crystal & symmetry & system & method & remark & result \\
\hline
GaAs (gallium(III) arsenide) & - & vacancy-gallium pair (V_As–Ga_As), charge 0, spin 1/2, about C1 symmetry, nucleus: As with 4 Ga at 2.45 to 2.47 Å, 4.21 Å from the atom with the most spin & r²SCAN on HSE06 geometries & the sign means little, as η is near 1 & C_Q(⁷⁵As) 14.9 MHz \\
4H-SiC & P63mc & As on Si's site next to Si on C's site, 4H polytype, charge 0, spin 1/2, on the hexagonal site of C and the quasi-cubic site of Si, about Cs symmetry, nucleus: As with 3 C at 1.97 to 1.98 Å and 1 Si at 2.21 Å, part of the defect and with the most spin & HSE06 & this charge is never the stable one & C_Q(⁷⁵As) -154 MHz; quadrupolar asymmetry parameter η_Q 0.02; Voronoi atomic spin population ρ 0.162 electrons; s-projected spin magnetization within the atom's PAW sphere 0.056 electrons; p-orbital spin population in the atom's PAW sphere 0.017 electrons; d contribution to the site's PAW-sphere spin magnetisation 0.028 electrons \\
diamond (carbon) & - & beryllium-arsenic pair (Be_C–As_C), charge 0, spin 1/2, about C3v symmetry, nucleus: As with 3 C at 1.80 Å and 1 Be at 1.89 Å, part of the defect and with the most spin & PBEsol on HSE06 geometries & - & C_Q(⁷⁵As) -77.5 MHz; Voronoi atomic spin population ρ 0.199 electrons \\